First-principles data

| Compound | System | Theory | Remark | Segregation energy at the most stable site, relative to the most stable site in bulk W (negative = bound) [eV] |
|---|---|---|---|---|
| Ag segregated to the Σ3 (111)[1-10] symmetric tilt GB in body-centred cubic W | solute coverage 1.44 atoms/nm² | RPBE | the same calculation in r2SCAN missed its lab check | -1.30 |